Within HSE12, HgZnSe2 (space group Cm) (uniaxial [11-20] strain of +1.5%) is found to have a computed lowest direct band-gap energy E_dir of 1.008 eV.
Within vdW-DF-cx, Ta2Au9Ni (space group P4/mmm) is found to have a mean density of states in a window of roughly ±0.4 eV centred on EF of 1.110 states/eV per atom.
Hf3Cr5 (space group Cmmm) was studied in MGGAC (remark: doubtful), where its magnetic moment equals 0.7 μB per atom.
Mn2Rh5Cu (space group I4/mmm) (at 12 GPa) was studied in DFT-PBEsol (remark: not the ground state), where its unit cell dimension a equals 5.234 Å, its lattice parameter c equals 7.240 Å, its mass density equals 11.52 g/cm³, its ⟨dNN⟩ equals 2.588 Å, its shortest Cu–neighbor distance in the first coordination shell equals 2.588 Å and its longest Cu bond length in the first coordination shell equals 2.617 Å.